PBEsol on HSE06 geometries predicts that the fluorine–nitrogen complex (F_O–N_O) in cassiterite (tin(IV) oxide) (charge +1, spin 1/2, about C2v symmetry, nucleus: F with 3 Sn at 2.16 to 2.24 Å, part of the defect, 2.66 Å from the atom with the most spin) (remark: in a test radical the isotropic part was over 25% off the all-electron value) has a Fermi contact hyperfine constant for ¹⁹F of -31.9 MHz and a ¹⁹F dipolar hyperfine coupling T (A∥ = A_iso + 2T) of 3.86 MHz.
PBEsol on HSE06 geometries predicts that the iron–fluorine complex (Fe_Ga–F_i) in GaN (gallium mononitride) (charge -1, spin 5/2, about Cs symmetry, nucleus: F with 1 Fe at 1.95 Å and 2 Ga at 1.99 Å, part of the defect, 1.95 Å from the atom with the most spin) (remark: in a test radical the isotropic part was over 25% off the all-electron value) has a Fermi contact hyperfine constant for ¹⁹F of 66.7 MHz and a ¹⁹F dipolar hyperfine coupling T (A∥ = A_iso + 2T) of 27.8 MHz.